Computed values

According to HSE06 ΔSCF, the mean line of the regular Ga atoms inside the GaAs in a stack of Al2O3/Ga-terminated GaAs(001) (remark: one small model of the interface) has a difference of the Ga 2p binding energy from that of gaseous GaCl3 (the solid's counted from the valence band maximum of GaAs, and the gas's from the vacuum level) of -9.63 eV.
At the DFT (r2SCAN) level, an O atom (bonded to 2 In and 2 Zn; 2.94 Å from the defect) at an O vacancy (charge 0; the missing O was bonded to 2 Ga and 1 Zn; nearest metals Ga at 1.5 Å, Ga at 1.6 Å, Zn at 2.1 Å, Zn at 3.4 Å and Ga at 3.5 Å) in amorphous 1:2:1 indium-gallium-zinc oxide (remark: not checked against measurements; a learned potential made the glass; with the core hole its sign may differ) shows an initial-state O 1s binding-energy shift (relative to its element's mean in the defect-free film) of 0.16 eV and an initial-state O 1s binding-energy shift (relative to the same atom without the defect) of 0.27 eV.
According to LAK on r2SCAN geometries, a Ga atom (bonded to 5 O at 1.84 to 2.12 Å) in a-InGaZnO4 obtained at a quenching rate of 3 K ps⁻¹ (non-defective cell, melt-quench realization 1) (remark: such values missed their lab check; a learned potential made the glass) has a quadrupole coupling C_Q of ⁷¹Ga of -13.2 MHz.
According to r2SCAN on HSE06 geometries, Ge on Si's site next to interstitial Si in diamond cubic Si [Fd-3m] (charge -1, spin 1/2, about Cs symmetry, nucleus: Si with 4 Si at 2.34 to 2.36 Å, 5.05 Å from the atom with the most spin, mean of 2 alike) (remark: probably depends on the cell's size; sensitive to the k-mesh; the isotropic part lacks core polarization) has an isotropic ²⁹Si hyperfine coupling a of -39.5 MHz and an axial ²⁹Si hyperfine coupling b (A∥ = a + 2b) of -0.42 MHz.
According to ωB97M-V//ωB97X-D3(BJ), cleavage of the MoO2–NH2 bond in gas-phase MoO2(NH2) (remark: not checked against measurements) has a bond dissociation energy at 0 K of 4.19 eV.
At the r2SCAN+rVV10 level, the reaction SiH2(NEt2)2 → SiH(NEt2)2* + H* (SiH2(NEt2)2 = bis(diethylamino)silane) at a full inhibitor layer of (dimethylamino)trimethylsilane (bound by SiMe3(NMe2) → SiC5H14N* + ½ H2; 2.0 per nm²) on clean Mo(110) (1.54 nm² supercell) (remark: the inhibitors move aside, over an unknown barrier) shows a reacting Si-H distance at the transition state of 2.07 Å, a reacting Si-Mo distance at the transition state of 2.50 Å and a reacting H-Mo distance at the transition state of 3.20 Å.
At the ωB97M-V/SMD//B3LYP-D4 level, the aqueous reaction in which ethaneperoxoic acid oxidizes GeF3-H at its Ge–H bond (3 more waters included explicitly, 1 mol dm⁻³ etchant, oxidation proceeds stepwise) (remark: this method missed its lab check; the change with temperature is unreliable; probably too high, as this functional overestimates saddles with a long O-O bond; ωB97M-V's barriers for Ge and SiGe are far above those from measured etch rates) shows a Gibbs energy barrier at 80 °C (largest rise from the reactants or any minimum reached first) of 119.1 kJ/mol and a log10 of the Eyring rate per bond in s⁻¹ (80 °C, 1 mol/L of etchant) of -4.7.
According to r2SCAN ΔSCF on r2SCAN+rVV10 geometries, an S atom (in C4H9S; bonded to C, and to Zr of the surface; accepting an H bond from O) of reacted BuSH (split into C4H9S (on Zr) and H (on O)) on hydroxylated monoclinic ZrO2(-111), with 4.5 bridging OH per nm² (coverage 0.75 per nm²) (remark: not checked against measurements; other products may be lower) has a core-level S 2p3/2 binding-energy shift (relative to S bonded to H and C in gaseous BuSH) of -3.21 eV, an initial-state part of the S 2p3/2 shift (relative to S bonded to H and C in gaseous BuSH) of -1.20 eV and a final-state (screening) part of the S 2p3/2 shift (relative to S bonded to H and C in gaseous BuSH) of -2.01 eV.
At the PW6B95-D3(BJ)//ωB97X-D3(BJ) level, the gas-phase silylation TiCpCl3 + SiH4 → Ti(SiH3)Cl3 + CpH (remark: not checked against measurements) shows an activation enthalpy at 298 K (from separated reactants, singlet path) of 258.4 kJ/mol.
According to harmonic transition-state theory on rev-vdW-DF2, the reaction Al(C2H5)3Cl* + ScCp2* → Sc(C2H5)Cp2* + Al(C2H5)2Cl* on Al/Sc-terminated Al3Sc(111) (remark: this method missed its lab check on barriers; close to its periodic image, so may depend on the cell's size; only an estimate, as no saddle converged) has a log10 of the forward rate constant in s⁻¹ (200 °C, per site at unit coverages) of 3.7, a log10 of the forward rate constant in s⁻¹ (300 °C, per site at unit coverages) of 4.8, a log10 of the forward rate constant in s⁻¹ (400 °C, per site at unit coverages) of 5.6 and a log10 of the backward rate constant in s⁻¹ (300 °C, per site at unit coverages) of 3.8.
According to DFT (r2SCAN), an extra Cu atom in amorphous SiO2 with one OH group per six Si (charge state q = +1, lowest-energy site per supercell, averaged over supercells) (remark: this method missed its lab check; the glass is a bond-switching model) has a distance from Cu to its nearest atom of 1.91 Å.
According to RPBE//rev-vdW-DF2, the elementary step Ti(NH2)* → Ti(NH)* + H* at the N/Ti-terminated (100) surface of TiN (remark: this method puts whole depositions too far uphill) has a reaction energy (each species adsorbed separately) of 0.52 eV.
According to optB88-vdW//rev-vdW-DF2, the reaction NO* → N* + O* on Co/Si-terminated CoSi(100) (remark: not checked against measurements) has a reaction energy (each species adsorbed separately) of -1.51 eV.
According to r2SCAN-D4/SMD//B3LYP-D4 with no outer waters and a literature proton hydration energy, the binding of NO3⁻ to [TaO(OH)3(H2O)2] in water with uptake of one H⁺ to form [Ta(NO3)(OH)4(H2O)] and H2O (ligand, in any protonation state: nitrate) (remark: not checked against measurements, and ωB97M-V/SMD's mean absolute error on binding constants is 8.1 log units) has a log10 of the equilibrium constant at 25 °C of 4.4.
According to hybrid DFT (HSE06), an O vacancy with added H near the interface of amorphous Al2O3 on amorphous InGa3Zn2O8 (0.8 Å into the amorphous InGa3Zn2O8 from interface 2) (remark: one site in one model; one charge is only metastable; the glass itself may hold the carrier; the passivant doesn't stay bonded at the defect; includes a wider rearrangement of the stack; this method missed its lab check) has a transition level above valence band of amorphous InGa3Zn2O8 (+3/+1) of 3.27 eV.
According to RPBE on r2SCAN+rVV10 geometries, a shorted capacitor of polar (Pca21) Hf0.5Zr0.5O2 (001) between Al(111) electrodes (8 cation planes thick, ordered alloy, fcc Al strained to fit the film, abrupt single-domain model, polarization counted from cubic fluorite) (remark: the same calculation in HSE06 missed its lab check; the electrode is strained by up to 6.9%) has an electron barrier (interface that the polarization points away from) of 1.32 eV, an electron barrier (interface that the polarization points toward) of 1.33 eV, a hole barrier (interface that the polarization points away from) of 2.81 eV and a hole barrier (interface that the polarization points toward) of 2.80 eV.
At the DD-RSH-CAM level, a Ta interstitial defect in wurtzite zinc oxide (remark: this charge state isn't settled) shows a distance from the Ta atom to its nearest neighbour, O (charge +5) of 1.95 Å and a distance from the Ta atom to its nearest neighbour, O (charge +4) of 1.95 Å.
According to BEEF-vdW on rev-vdW-DF2 geometries, an ordered monolayer of the phosphonic acid C4H11O3P (R-PO(OH)2 → RPO3H* + ½ H2, R = butyl) on clean Co(0001) (1-molecule cell, 3.81 molecules/nm²) (remark: not checked against measurements) has a reaction energy per molecule (from the uncoated surface and the gas, negative if favourable) of -1.30 eV and a work function of the uncoated surface of 5.14 eV.
According to vdW-DF2, Hf(MeCp)2Me(OMe) adsorbed on Ru(0001), with a quarter layer of O in hcp hollows (2×2) (coverage 0.57 per nm², intact) (remark: not checked against measurements; at best metastable, as a reacted form is lower in r2SCAN+rVV10) has an adsorption energy (negative if bound) of -0.79 eV.
According to hybrid DFT (HSE06), an O vacancy in a stack of monoclinic ZrO2(010) between TiN(001) electrodes with 5.5 more O per nm² (9.7 Å from the electrode's outer plane at interface 2, in the monoclinic ZrO2, at a site bonded to 4 Zr, 9.2×10¹³ per cm²) (remark: one site in one model; not checked against measurements) has a formation energy at the electrode's Fermi level (against O2 molecules) of 6.22 eV, a scavenging energy to move this site's O into the electrode (negative if favourable) (on an inner site of the electrode's N, which is pushed towards the interface or into it) of 5.30 eV, a scavenging energy to move this site's O into the electrode (negative if favourable) (in a vacancy of N that the electrode already has) of 1.77 eV and an energy to move this site's O to the nearer interface (negative if favourable) of 4.62 eV.
According to r2SCAN + a Boltzmann size-effect model, NiZnSb [F-43m] (monocrystalline with (001) top facet, current flow in the plane of that facet and normal to [110], zero surface specularity) (remark: not checked against measurements; its bulk resistivity comes from a calculation that missed its lab check) has a square-wire resistivity at 295 K (5 nm wide) of 29.0 μΩ cm, a square-wire resistivity at 295 K (10 nm wide) of 18.0 μΩ cm and a square-wire resistivity at 295 K (20 nm wide) of 12.5 μΩ cm.
At the transition-state theory on HSE06-D3(BJ)//r2SCAN+rVV10 level, the reaction O-H* + MoCp2H2 → O-MoH2(C5H5)* + CpH (MoCp2H2 = bis(cyclopentadienyl)dihydridomolybdenum) on amorphous Al2O3 with 7.2 OH per nm² (1.11 nm² cell, gas at 10 Pa) (remark: r2SCAN+rVV10 missed its lab check on sticking probabilities; one patch of a glass that a learned potential made; the slab has a lower form) shows a log10 of the net rate per site in s⁻¹, ignoring competing reactions (150 °C) of -8.5, a log10 of the net rate per site in s⁻¹, ignoring competing reactions (250 °C) of -6.7, a log10 of the net rate per site in s⁻¹, ignoring competing reactions (350 °C) of -5.7 and a log10 of the net rate per site in s⁻¹, ignoring competing reactions (450 °C) of -5.0.
At the r2SCAN+rVV10 level, a tetragonal P4mm BaTiO3(001) ferroelectric capacitor with Pt(001) electrodes under short-circuit boundary conditions (13 cation planes thick, ending in TiO2, fcc Pt strained to fit the film, abrupt single-domain model, planes counted from the interface that the polarization points away from) (remark: not checked against measurements) shows a mean cation Bader charge in cation plane 1 of 2.17 e, a mean cation Bader charge in cation plane 2 of 1.57 e, a mean cation Bader charge in cation plane 3 of 2.30 e, a mean cation Bader charge in cation plane 4 of 1.56 e, a mean cation Bader charge in cation plane 5 of 2.30 e and a mean cation Bader charge in cation plane 6 of 1.56 e.
At the r2SCAN-D4//PBE0-D3(BJ) level, the gas-phase reaction TiH(NMe2)3 → Ti(NMe2)2 + HNMe2 (remark: not checked against measurements; the saddle lies below the separated products; the program warned about an electronic state; the products need a change of spin) shows an activation enthalpy at 298 K (one step) of 215.1 kJ/mol.